| formula | symmetry | case | method | remark | result |
|---|---|---|---|---|---|
| 6H-ZnS | P6_3mc, No. 186 | Cu replacing Zn (Cu_Zn), 2b site (1/3, 2/3, 0.83) | HSE06 | - | 300 K emission peak width (FWHM) for capture of a CBM electron by the 0 charge state 0.30 eV |
| VMg2N3 | Cmc2_1, No. 36 | C replacing N (C_N), Wyckoff site 4a, x = 0, y = 0.36, z = 0.13 | r2SCAN with HSE06 band edges | - | 300 K emission peak width (FWHM) for capture of a CBM electron by the 0 charge state 0.43 eV |
| TiSn9O20 | C2/m | Al on Ti's site | r2SCAN with HSE06 band edges | further charges may be stable | 300 K emission peak width (FWHM) for capture of a CBM electron by the 0 charge state 0.65 eV |
| Mg2BrCl3 | R-3m, No. 166 | O replacing Cl (O_Cl) | r2SCAN+rVV10 with HSE06 band edges | - | 300 K emission peak width (FWHM) for capture of a CBM electron by the 0 charge state 0.65 eV |
| HfSnS3 | Pnma | Sn on S's site, site 4c at 0.17 0.25 0.49 | r2SCAN+rVV10 with HSE06 band edges | further charges may be stable | full width at half maximum of the emission band at room temperature for hole capture at charge +1 0.37 eV |
| Mg6ZrO8 | Fm-3m | interstitial H | r2SCAN with HSE06 band edges | The perfect crystal gains by a distortion that a defect or a carrier set off in another calculation, so it is probably unstable at 0 K, and these numbers are for the undistorted form | full width at half maximum of the emission band at room temperature for hole capture at charge 0 0.77 eV |
| Hf7ZrO16 | P1 | O vacancy, site 1a at 0.19 0.55 0.4 | r2SCAN with HSE06 band edges | further charges may be stable | full width at half maximum of the emission band at room temperature for hole capture at charge +1 0.63 eV |
| MgCd2S3 | Imm2 | interstitial S | r2SCAN with HSE06 band edges | - | 300 K emission peak width (FWHM) for capture of a CBM electron by the +1 charge state 0.43 eV |
| Ca4TiN4 | P-1 | C on N's site, site 2i at 0.12 0.17 0.57 | r2SCAN with HSE06 band edges | - | full width at half maximum of the emission band at room temperature for hole capture at charge -1 0.43 eV |
| Cd3MgTe4 | P-43m, No. 215 | Co replacing Mg (Co_Mg) | r2SCAN+rVV10 with HSE06 band edges | - | full width at half maximum of the emission band at room temperature for hole capture at charge -1 0.23 eV |
| TiSrO3 | R-3c, No. 167 | Ti vacancy (V_Ti) | r2SCAN with HSE06 band edges | further charges may be stable; By its imaginary polar vibration the perfect crystal would distort at 0 K, and these numbers are for the undistorted form | 300 K emission peak width (FWHM) for capture of a CBM electron by the +1 charge state 0.79 eV |
| TiLiF5 | C2/c, No. 15 | O replacing F (O_F), atomic position 4e: 0, 0.93, 0.25 | r2SCAN with HSE06 band edges | further charges may be stable | 300 K emission peak width (FWHM) for capture of a CBM electron by the 0 charge state 0.99 eV |